At the PBE+D3(BJ) level, TiSeTe (space group P-3m1, no. 164) shows a cell volume per atom of 23.6 Å³ per atom.